OH-terminated amorphous SiO₂ (4.1 OH nm⁻²), those unreacted O-H bonds that were held in place (2 per cell) around the step O-H* + (O)2MoCl3* → (O)3MoCl2* + HCl (earlier: MoCl5 binds at O-H and loses Cl as HCl, then the grafted group loses Cl as HCl to another O-H), cell area 1.5 nm²
functional: finite-field PBEsol
remark: not checked against measurements; one small patch, and a learned potential made the glass; each bond is taken as a local mode
summed infrared intensity of their stretches (before the step, field normal to the surface): 69 km/mol